Calculated properties

## Ga vacancy near the interface of amorphous Al2O3 on β-Ga2O3(-201), 2.3 Å into the β-Ga2O3 from interface 1
HSE06 results
remark: one site in one model; shallow levels aren't counted; includes a wider rearrangement of the stack
stable charge with the Fermi level at the VBM of β-Ga2O3: 2 e
stable charge with the Fermi level at the CBM of β-Ga2O3: -3 e

## O vacancy near the amorphous SiO2/β-Ga2O3(010) interface, 0.4 Å into the amorphous SiO2 from interface 1, at a site bonded to 2 Ga + 1 Si
HISS results
remark: one site in one model; shallow levels aren't counted
stable charge with the Fermi level at the VBM of β-Ga2O3: 2 e
stable charge with the Fermi level at the CBM of β-Ga2O3: 0.00 e